Simulation summary

At the RPA@r²SCAN level, Pt2CuAl in Pmmm shows a structural energy difference relative to the P4/mmm form of 3.92 meV atom⁻¹.

At the r²SCAN+D3(BJ)-ATM level, SnAlV₆ in P3̄, No. 147 shows a volume of 14 Å3/atom.